amorphous SiO2 surface bearing 4.1 Si-CH3 groups per square nanometer, etch step (*O)3Si(CH3) + HF(g) + H2O(g) → (*O)3SiF + CH4(g) + H2O(g) (HF replacing CH3, with H2O as the proton's relay), Si site with initial Si-O bond lengths of 1.61, 1.64 and 1.66 Å and Si-C of 1.84 Å, cleavage of the 1.84 Å bond, 1.45 nm² surface cell | HSE06-D3(BJ)//r²SCAN+rVV10 (remark: may include the release of crowding strain; one patch of a glass that a learned potential made; one site of one small amorphous model) | calculated band gap E_g of the thin slab after reaction (surface states included, any gas-phase product removed) 6.85 eV | position of the slab's highest occupied electronic level after the step and loss of any gaseous product (vacuum level set to zero) -8.07 eV | vacuum-aligned lowest unoccupied level of the product slab, free of gaseous products -1.22 eV
H/Si(100)-(2×1) with H-Si-Si-H dimers, etch step (*Si)2(*SiH)Si(NH2) + HCl(g) → (*Si)2SiCl(NH2) + *SiH2 (HCl breaking the Si-Si dimer bond), simulation cell of 1.18 nm² | HSE06-D3(BJ)//r²SCAN+rVV10 (remark: its k-points omit Γ, so the gap may be too wide) | calculated thin-slab energy gap before the reaction step, taking surface states into account 2.10 eV | pre-reaction highest occupied energy level of the slab with respect to vacuum -5.23 eV | energy of the lowest unoccupied state of the initial slab, referenced to vacuum -3.12 eV | calculated HOMO–LUMO gap of the thin slab at the transition state, including surface states 2.16 eV | calculated energy gap E_g of the thin slab with its surface states after reaction, before product desorption 2.17 eV